{"compound": "N at the (213̄1) twin GB in Ru (hcp)", "system": "solute coverage of 1.07 nm⁻²", "method": "PBEsol", "remark": "the same calculation in r2SCAN missed its lab check", "minimum segregation energy over all sites, relative to the most stable bulk Ru site (negative if bound) [eV]": -1.74}